aluminum nitride [P6_3mc], H interstitial at an a-type TED, Burgers vector 1/3⟨11-20⟩, line along [0001], glide plane (1-100), core structure: 4 ring, one defect per 10.0 Å of line / DFT-r2SCAN / distance from H to its nearest atom (in the bulk, charge +1) 1.01 Å / Löwdin charge of H (in the bulk, charge +1) 0.25 e
neutral Re atom interacting with a neutral Os atom in vacuum, head-on approach along the lowest potential curve found, at the stated c.m. energy / scalar-relativistic MP2 (remark: not checked against measurements; lacks spin-orbit coupling, which matters here; less sure, as one determinant describes the pair poorly; far from CCSD(T), as second order isn't enough) / distance of closest approach (at 1 eV) 1.675 Å / distance of closest approach (at 3 eV) 1.642 Å
dissociation of adsorbed AlH2(N(CH3)3) into adsorbed AlH(N(CH3)3) and an adsorbed H atom on the Al/Ru-terminated (110) surface of RuAl / harmonic transition-state theory on rev-vdW-DF2 (remark: this method missed its lab check on barriers) / log10 of the forward rate constant in s⁻¹ (200 °C) 13.0 / log10 of the forward rate constant in s⁻¹ (300 °C) 13.1 / log10 of the forward rate constant in s⁻¹ (400 °C) 13.1 / log10 of the backward rate constant in s⁻¹ (300 °C, per site at unit coverages) 12.6
amorphous MgSiO3, one Ne atom, at one cell's lowest site, centred 2.7 Å from the nearest atom of the undisturbed glass, closest contact Ne to O 2.83 Å / PBE0-D3(BJ) on r2SCAN+rVV10 geometries (remark: not checked against measurements; a learned potential made the glass; bonds of the glass change; counted from a lower form of the glass) / solution energy (from the free gas, negative if bound) -0.05 eV
amorphous oxide of In and Ga in the atomic ratio 1:1, Ga atom (bonded to 4 O; 3.96 Å from the defect) at interstitial H (charge +1; as a hydroxyl; nearest metals Ga at 2.4 Å, Ga at 2.7 Å, In at 2.8 Å, In at 2.8 Å and In at 2.8 Å) / HSE06 on r2SCAN geometries (remark: such values missed their lab check; a learned potential made the glass) / quadrupole coupling C_Q of ⁷¹Ga -26.9 MHz
amorphous In-Ga oxide (In:Ga = 1:5), In atom (bonded to 6 O; 2.61 Å from the defect) at interstitial H (charge +1; as a hydroxyl; nearest metals Ga at 2.3 Å, In at 2.6 Å, Ga at 2.7 Å, In at 2.9 Å and In at 2.9 Å) / DFT-r2SCAN (remark: not checked against measurements; a learned potential made the glass; without the cell's charged background, about 0.2 eV higher per unit of positive charge; with the core hole its sign may differ) / initial-state In 1s binding-energy shift (relative to its element's mean in the defect-free film) 0.35 eV / initial-state In 1s binding-energy shift (relative to the same atom without the defect) 0.09 eV
one F atom replacing one O atom in amorphous Ga-Zn oxide (Ga:Zn atomic ratio 1:1), O site, originally CN = 3 with r(O–Ga) = 1.83, 1.84 Å and r(O–Zn) = 1.98 Å / HSE06 (relaxed in HSE06) (remark: a learned potential made the glass; not checked against measurements; one site in one model; includes a lasting rearrangement of the glass) / Fermi level, counted upwards from the conduction band minimum, at which the ion takes two electrons and parts into a neutral O vacancy and a distant ion (charge +1) -0.08 eV
CH3OH* → CH3O* + H* on Ru(10-15) at a DMBD precoverage of 1.2 nm⁻², 1.69 nm² cell, dmbd: 2,3-dimethylbutadiene / harmonic transition-state theory on RPBE//rev-vdW-DF2 / log10 of the forward rate constant in s⁻¹ (200 °C) 8.0 / log10 of the forward rate constant in s⁻¹ (300 °C) 8.8 / log10 of the forward rate constant in s⁻¹ (400 °C) 9.4 / log10 of the backward rate constant in s⁻¹ (300 °C, per site at unit coverages) 0.3
baddeleyite (zirconia), Ca at the Zr position complexed with Cl at the O position, charge -2, spin 1/2, on the O site with 3 Zr at a mean 2.09 Å, about C1 symmetry, nucleus: O with 4 Zr at 2.12 to 2.37 Å, 2.13 Å from the atom with the most spin / DFT-HSE06 / isotropic ¹⁷O hyperfine coupling a 2.25 MHz / axial ¹⁷O hyperfine coupling b (A∥ = a + 2b) -6.03 MHz / quadrupole coupling eQVzz/h of ¹⁷O 0.30 MHz / field-gradient asymmetry η 0.67 / net spin on the atom (in its Voronoi cell) 0.068 electrons / net p spin on the atom (in its PAW sphere) 0.011 electrons
amorphous oxide of Ga and Zn in the atomic ratio 5:1, Ga atom (bonded to 4 O; 2.99 Å from the defect) at an O vacancy (charge 0; the missing O was bonded to 3 Ga; nearest metals Ga at 1.5 Å, Ga at 1.7 Å, Ga at 2.9 Å, Ga at 3.0 Å and Zn at 3.5 Å) / DFT-r2SCAN (remark: such values missed their lab check; a learned potential made the glass; the sign means little, as η is near 1) / quadrupole coupling C_Q of ⁷¹Ga 15.5 MHz / field-gradient asymmetry η 0.96
Cl interstitial in amorphous In-Ga-Zn-O (In:Ga:Zn = 3:2:1), site where it sits as a chloride ion in charge state -1, Cl bonded to two In atoms at 2.60 and 2.69 Å, EF at the CBM, relative to ½Cl2 / DFT-HSE06 (remark: a learned potential made the glass; not checked against measurements; one site in one model; includes a lasting rearrangement of the glass) / formation energy (charge -1) -0.97 eV
the product complex of the gas-phase protolysis Hf(N(CH3)2)4 + (CH3)3CNH2 → Hf((CH3)3CNH)(N(CH3)2)3 + HN(CH3)2, singlet / ωB97X-D3(BJ) / entropy at 298 K and 1 bar relative to the separated reactants -201.6 J/(mol K) / total Hirshfeld charge on the first reactant's atoms 0.09 e